DFT results

| Crystal | Symmetry | System | Functional | Remark | Result |
|---|---|---|---|---|---|
| wurtzite ZnO with Na on 25% of the cation sites and In on 25% of the cation sites | - | stress-free, one quasi-random Zn24Na12In12O48 cell | r2SCAN meta-GGA | not checked against measurements; functionals disagree widely | electromechanical coupling kt² 46.9 % |
| hafnium silicate | I41/amd | La_Hf–H_i center, charge +1, spin 1/2, about C1 symmetry, nucleus: Si with 4 O at 1.60 to 1.65 Å, 1.65 Å from the atom with the most spin | PBEsol on HSE06 geometries | the defect's images may have set the spin's place | net spin on the atom (in its Voronoi cell) -0.005 electrons |
| monoclinic hafnium oxide | P21/c | N_O–N_O center, at O sites with 4 Hf neighbors (average 2.20 Å) and 4 Hf neighbors (average 2.20 Å), spin moment 0 μB in the 0 charge state and 1 μB in the -1 charge state, with the 0 charge state in a metastable structure | HSE06 hybrid DFT | one charge is never the lowest (negative U) | mass-weighted displacement ΔQ between the charge states (0/-1) 4.87 amu^½ Å; largest displacement of an atom between the charge states (0/-1) 0.44 Å |
| shorted FeCAP made of (001)-oriented Pca21 Hf0.5Zr0.5O2 and Mo(110) electrodes | - | 8 cation planes thick, ordered alloy, bcc Mo strained to fit the film, abrupt single-domain model, polarization counted from cubic fluorite, with Mg in place of all the outermost cations and 1 O removed for each outermost cation at its top interface, polarized toward the top interface, at the interface that the polarization points toward | r²SCAN+rVV10 | not checked against measurements; the film became distorted at an interface; the film reconstructed here | areal density of contacts from the film's Mg to the electrode's Mo 18.9 per nm²; shortest length of contacts from the film's Mg to the electrode's Mo 2.96 Å; mean length of contacts from the film's Mg to the electrode's Mo 3.23 Å |